Simulation summary

At the r²SCAN+rVV10 level, HfCl4 adsorbed on bare monoclinic WO3(001) (coverage 0.92 per nm², intact) shows a shortest Cl-W bond length between adsorbate and surface of 2.78 Å, a shortest Hf-O bond length between adsorbate and surface of 2.29 Å and a maximum adsorption-induced Hf–Cl bond length change of 0.159 Å.

At the rev-vdW-DF2 level, HCl adsorbate on the clean (110) surface of tungsten (undissociated, 0.88 molecules/nm²) (remark: at best metastable, as a reacted form is lower in r2SCAN+rVV10) shows a shortest Cl-W bond length between adsorbate and surface of 2.69 Å.